KClF6 in R-3m; SCAN (remark: doubtful); hole effective mass (harmonic mean over directions) 4.948 m_0
Na$_2$H$_2$Te in C2/c; AM05 (remark: doubtful); hole effective mass (harmonic mean over directions) 1.369 m_0
SnO in Cmce, pressure: 2 GPa; r2SCAN+D3(BJ); hole effective mass (harmonic mean over directions) 0.742 m_0
K$_4$Ag$_3$AuZr$_2$S$_8$ in C2; r2SCAN (remark: doubtful); hole effective mass (harmonic mean over directions) 0.793 m_0
CdAlSbSe in R3m; HLE17; hole effective mass (harmonic mean over directions) 0.239 m_0
Sr2OTe in P4/nmm, at 2 GPa; r2SCAN; hole effective mass (harmonic mean over directions) 0.683 m_0; median ħω of optical transitions 6.095 eV
Sr2HfSnO6 in Fm-3m, at 10 GPa; TASK (remark: doubtful); hole effective mass (harmonic mean over directions) 1.180 m_0
C$_9$H$_4$Cl$_3$IO in P$\bar{1}$, pressure: 3 GPa; r2SCAN+D3(BJ)-ATM; hole effective mass (harmonic mean over directions) 2.142 m_0
bcc Ar in Im-3m; rVV10 (remark: doubtful); hole effective mass (harmonic mean over directions) 2.333 m_0
BiNbO4 in Cmc21, +2% uniaxial strain along [100], other dimensions held; r2SCAN; hole effective mass (harmonic mean over directions) 1.451 m_0; elastic strain energy 5.334 meV per atom; σ$_{uniaxial}$ (tensile > 0) 6.486 GPa
C$_9$H$_5$N in P$\bar{1}$, pressure: 2 GPa; PBEsol+D3; hole effective mass (harmonic mean over directions) 2.996 m_0
Al$_5$As$_3$Se$_3$ in Pmm2, pressure: 1.5 GPa; PBEsol; hole effective mass (harmonic mean over directions) 0.794 m_0
SnMgSSe, sheet, +0.75% biaxial strain in its plane; r2SCAN; hole effective mass (harmonic mean over directions) 1.589 m_0; elastic strain energy 1.196 meV per atom; average in-plane stress σ$_{2D}$ (+ tensile, − compressive) 0.750 N/m
LuBiC$_3$N$_6$ in R3, (0001)-plane biaxial strain: +2%; HSE06 (remark: doubtful); hole effective mass (harmonic mean over directions) 2.411 m_0
Cs$_5$AuO$_2$Te in P4/mmm, +1.5% strain along the [001] axis, no transverse cell relaxation; r2SCAN (remark: doubtful); hole effective mass (harmonic mean over directions) 1.947 m_0
HoY$_2$O$_4$I in P4/mmm; r2SCAN; hole effective mass (harmonic mean over directions) 1.141 m_0; largest on-site spin moment 3.891 Bohr magnetons
MgZnSi2P4O16 in C2/m; r2SCAN; hole effective mass (harmonic mean over directions) 1.658 m_0
PbH3BrClF in Pnma, on the lattice of SnH3BrClF; vdW-DF-cx; hole effective mass (harmonic mean over directions) 2.869 m_0
Cs2SiH6 in Fm-3m, +1% uniaxial strain along [001]; MS2 (remark: doubtful); hole effective mass (harmonic mean over directions) 2.106 m_0
In$_2$Hf$_2$O$_7$ in C2/m, in the Ga$_2$Hf$_2$O$_7$ lattice; r2SCAN+rVV10 (remark: doubtful); hole effective mass (harmonic mean over directions) 2.302 m_0
C$_{14}$H$_{18}$Br$_2$N$_2$Pd in P$\bar{1}$, pressure: 2 GPa; HSE06+D3(BJ) (remark: doubtful); hole effective mass (harmonic mean over directions) 3.768 m_0
CsOsF$_6$ in R$\bar{3}$m; PBEsol (remark: doubtful); hole effective mass (harmonic mean over directions) 8.928 m_0
InI$_3$, isolated sheet; PBEsol; hole effective mass (harmonic mean over directions) 0.583 m_0
C$_{18}$H$_{14}$N$_2$S$_4$ in P2$_1$/c, (100)-plane biaxial strain: +0.5%; HSE06+D3(BJ) (remark: doubtful); hole effective mass (harmonic mean over directions) 4.829 m_0
C$_2$H$_6$Se$_6$ in P2$_1$/c, uniaxial strain ε = -0.5% along [010]; rVV10; hole effective mass (harmonic mean over directions) 1.724 m_0; elastic strain energy 0.016 meV per atom; σ$_{uniaxial}$ (tensile > 0) -0.051 GPa
delafossite CuGaO$_2$; GLLB-SC (remark: doubtful); hole effective mass (harmonic mean over directions) 2.629 m_0
Al2SiO5 in Pnnm, at 16 GPa; PBEsol; hole effective mass (harmonic mean over directions) 3.229 m_0; median ħω of optical transitions 13.28 eV
tetragonal CaTiO$_3$ perovskite, +2.4% strain along the [100] axis, no transverse cell relaxation; HSE06 (remark: doubtful); hole effective mass (harmonic mean over directions) 1.710 m_0
CdSc$_4$Sb$_4$Se in R3m, in the CdAl$_4$Sb$_4$Se lattice; mBEEF; hole effective mass (harmonic mean over directions) 1.637 m_0
In$_7$Te$_{10}$ in R32, pressure: 1.5 GPa; r2SCAN; hole effective mass (harmonic mean over directions) 2.072 m_0
AgBGe$_4$N$_4$ in P$\bar{4}$3m; r2SCAN; hole effective mass (harmonic mean over directions) 1.024 m_0
NbOBr2I in C2; LDA; hole effective mass (harmonic mean over directions) 2.255 m_0